Calculated properties

Crystal, Space group, Method, Average QTAIM charge of Sr [e], Average QTAIM charge of Pd [e], Average QTAIM charge of Bi [e]
Bi₂Pd₂Sr, "C2/m, monoclinic", r2SCAN+rVV10, 1.44, -0.61, -0.11